Computed values

TiHfCAs (P63mc), at the lattice parameters of TiNbCAs
functional: HSE12+SOC
density of states within about 0.2 eV of the Fermi level: 0.415 states/eV per atom

MoB3 (R-3m), +2.4% biaxial strain in the (0001) plane, other dimensions held
functional: WC
density of states within about 0.2 eV of the Fermi level: 0.124 states/eV per atom

CoCuGa2 (I-4m2)
functional: r2SCAN meta-GGA
density of states within about 0.2 eV of the Fermi level: 0.341 states/eV per atom
mean Fermi velocity: 5.210 10⁵ m/s
shear modulus (Hill average): 55.41 GPa
Young's modulus (Hill average): 148.9 GPa
Poisson's ratio (Hill average): 0.343

Ga4P3Bi (R3m)
functional: TPSS
density of states within about 0.2 eV of the Fermi level: 0.129 states/eV per atom

Hf2NbSe6 (R-3)
functional: r2SCAN+D3(BJ)
density of states within about 0.2 eV of the Fermi level: 0.477 states/eV per atom

Ta2AuZn (Cmm2)
functional: TM
density of states within about 0.2 eV of the Fermi level: 0.598 states/eV per atom
mean Fermi velocity: 4.786 10⁵ m/s

NbAl3 (Pm-3m)
functional: HISS+SOC
remark: doubtful: the k-mesh, or the interpolation on it, may be too coarse
density of states within about 0.2 eV of the Fermi level: 0.445 states/eV per atom
mean Fermi velocity: 5.789 10⁵ m/s

Ti4PtZn (P4/mmm)
functional: r2SCAN meta-GGA
density of states within about 0.2 eV of the Fermi level: 0.630 states/eV per atom
Drude plasma energy (mean over directions): 3.977 eV
Drude plasma energy (in the basal plane): 4.477 eV
Drude plasma energy (along c): 2.713 eV
resistivity times mean free path, ρλ (mean over directions): 12.40 10⁻¹⁶ Ω m²
resistivity times mean free path, ρλ (in the basal plane): 9.780 10⁻¹⁶ Ω m²

TiSe2 (P63mc), +0.8% biaxial strain in the (0001) plane
functional: OFR2
density of states within about 0.2 eV of the Fermi level: 0.290 states/eV per atom

Sr2CuO3 (Immm), +2% biaxial strain in the (010) plane
functional: HSE06 hybrid DFT
density of states within about 0.2 eV of the Fermi level: 0.092 states/eV per atom
energy relative to the unstrained cell: 6.635 meV/atom
mean in-plane stress, positive in tension: 3.546 GPa

W2MoAl (P42/mmc)
functional: HSE06 hybrid DFT
density of states within about 0.2 eV of the Fermi level: 0.342 states/eV per atom

CsRbCd2Bi2 (P4mm), at the lattice parameters of CsRbMg2Bi2
functional: DFT (PBEsol)
density of states within about 0.2 eV of the Fermi level: 0.121 states/eV per atom